Computed values

Compound	Space group	Case	Functional	Result
4H-GeC	-	uniaxial strain ∥ [0001]: -4.5%, transverse dimensions constant	MACE-MPA-0 (machine-learned potential)	energy relative to the unstrained cell 30.92 meV/atom; uniaxial stress, positive in tension -18.46 GPa
monoclinic Bi3SbSeTe5	Pm	(001)-plane biaxial strain: +0.5%	rev-vdW-DF2	energy relative to the unstrained cell 0.314 meV/atom; mean in-plane stress, positive in tension 0.313 GPa
Co6Fe3Al2In	Immm	-1.5% uniaxial strain along [100]	SevenNet-0 (machine-learned potential)	energy relative to the unstrained cell 1.318 meV/atom; uniaxial stress, positive in tension -2.327 GPa
rhombohedral AgKC2N2	R-3m	uniaxial strain ε = -2% along [1-100]	GGA-PBEsol	energy relative to the unstrained cell 0.257 meV/atom; uniaxial stress, positive in tension -0.123 GPa
Cu2ZnGeTe4	I-4	+1% uniaxial strain along [001]	r²SCAN	energy relative to the unstrained cell 0.396 meV/atom; uniaxial stress, positive in tension 0.470 GPa
tetragonal ordered InP0.4As0.6	I-4m2	(110)-plane biaxial strain: +0.8%	GGA-PBEsol	energy relative to the unstrained cell 0.805 meV/atom; mean in-plane stress, positive in tension 0.606 GPa
tetragonal BiNiPd6	P4/mmm	uniaxial strain ε = -1% along [001]	PET-OMat-S (machine-learned potential)	energy relative to the unstrained cell 0.265 meV/atom; uniaxial stress, positive in tension -0.528 GPa
BeZnSeTe	Pmm2	-3% biaxial strain in the (010) plane	GGA-PBEsol	energy relative to the unstrained cell 16.11 meV/atom; mean in-plane stress, positive in tension -3.953 GPa
Ti3Sn	Pm-3m	-0.8% biaxial strain in the (001) plane	HSE12s	energy relative to the unstrained cell 0.465 meV/atom; mean in-plane stress, positive in tension -0.703 GPa
rhombohedral TaLaMg2O6	R-3	uniaxial strain ∥ [11-20]: +3%, transverse dimensions constant	N12	energy relative to the unstrained cell 8.962 meV/atom; uniaxial stress, positive in tension 7.919 GPa
monoclinic C13H6Cl2N3O2	P21/c	(001)-plane biaxial strain: -3%	rVV10	energy relative to the unstrained cell 1.627 meV/atom; mean in-plane stress, positive in tension -0.784 GPa
trigonal FeBaS2O8	P-3m1	uniaxial strain ε = +0.75% along [0001]	PET-OMat-S (machine-learned potential)	energy relative to the unstrained cell 0.125 meV/atom; uniaxial stress, positive in tension 0.374 GPa